Computed values

Formula	Symmetry	System	Functional	Nanoparticle formation energy ΔE_f at a size of 5 nm, using slab models relaxed only with a machine-learned interatomic potential [eV atom⁻¹]
thallium indium phosphide TlInP2	#122	face: (0 0 1)	r²SCAN+rVV10, with faces that a learned potential relaxed and DFT didn't	0.075